Simulation summary

GGA-PBE run on wurtzite ZnTe [P63mc] finished: cell parameter a = 4.360 Å, c-axis lattice parameter = 7.176 Å, calculated density = 5.426 g cm⁻³, mean NN distance = 2.675 Å, shortest Te–neighbor distance in the first coordination shell = 2.675 Å, distance from tellurium to the furthest atom in its first coordination sphere = 2.682 Å [experiment: a = 4.31, c = 7.09 Å (hexagonal high-temperature form, high-temperature form, above 430 C); ZnTe (F-43m): density = 5.636 g/cm³ (300 K)]
GGA-PBE run on NiCoMo₂Si₈ [P2/m], at 8 GPa finished: cell parameter a = 6.290 Å, b lattice parameter = 3.616 Å, c-axis lattice parameter = 7.582 Å, calculated density = 5.355 g cm⁻³, mean NN distance = 2.302 Å, shortest Mo–neighbor distance in the first coordination shell = 2.505 Å
PBE+D3(BJ) run on BiSbSe₃ [Cm], at 6 GPa finished: cell parameter a = 14.12 Å, b lattice parameter = 3.894 Å, c-axis lattice parameter = 8.600 Å, calculated density = 7.981 g cm⁻³, mean NN distance = 2.715 Å, shortest Se–neighbor distance in the first coordination shell = 2.640 Å
GGA-PBEsol run on Ta2Nb3N5 [P-6m2], +1.2% biaxial strain in the (0001) plane finished: cell parameter a = 2.966 Å, c-axis lattice parameter = 14.26 Å, calculated density = 10.87 g cm⁻³, mean NN distance = 2.225 Å, shortest Ta–neighbor distance in the first coordination shell = 2.222 Å, distance from tantalum to the furthest atom in its first coordination sphere = 2.231 Å